First-principles data

We ran SevenNet-0 (machine-learned potential) on Pb4Cd2Se3S3 (C2) (remark: doubtful: the cell and its end members may not have kept one structure) and found that its energy of mixing from Pb2CdS3 and Pb2CdSe3 in the Immm structure is 5.234 meV/atom.